Calculated properties

We ran r2SCAN + spin-orbit coupling on LaZrCo10 (space group No. 47) and found that its anisotropy constant K is 2.13 MJ/m³, its magnetocrystalline anisotropy (MCA) is 0.22 meV per magnetic atom, its anisotropy field is 5.1 T, its magnetic hardness parameter κ is 1.56, its upper limit of the energy product is 219 kJ/m³ and its total spin magnetisation (μ₀M_spin) is 1.05 T.